| compound | symmetry | case | method | remark | result |
|---|---|---|---|---|---|
| carbon | Fd-3m, cubic | substitutional aluminum adjacent to substitutional nitrogen (Al(C)–N(C)), charge state 0 | r²SCAN | such values missed their lab check | initial-state C 1s core-level binding-energy shift relative to the perfect crystal, averaged over 3 atoms 1.9 Å from the defect center 1.41 eV; initial-state C 1s core-level binding-energy shift relative to the perfect crystal, averaged over 3 atoms 2.2 Å from the defect center -2.35 eV; initial-state C 1s core-level binding-energy shift relative to the perfect crystal, averaged over 6 atoms 2.6 Å from the defect center 0.32 eV; initial-state C 1s core-level binding-energy shift relative to the perfect crystal, averaged over 3 atoms 3.1 Å from the defect center 0.25 eV |
| 4H-carborundum | P6_3mc, hexagonal | aluminum dopant on a silicon site adjacent to the carbon vacancy (Al(Si)–V(C)), 4H stacking, q = +1, on lattice sites C (4 × Si, d = 1.89 Å) and Si (4 × C, d = 1.88–1.89 Å) | r²SCAN | such values missed their lab check | initial-state C 1s core-level binding-energy shift relative to the perfect crystal, averaged over 3 atoms 2.4 Å from the defect center -0.12 eV; initial-state C 1s core-level binding-energy shift relative to the perfect crystal, averaged over 6 atoms 3.2 Å from the defect center 0.70 eV; carbon 1s initial-state core-level shift (CLS) in binding energy with respect to the pristine crystal, for the one atom with the lower value among 2 inequivalent types 4.0 Å from the center of the defect 0.30 eV; carbon 1s initial-state chemical shift in binding energy, referenced to the perfect lattice and averaged over the 3 atoms in the higher-valued of 2 distinct sets lying 4.0 Å from the centre of the defect 0.70 eV |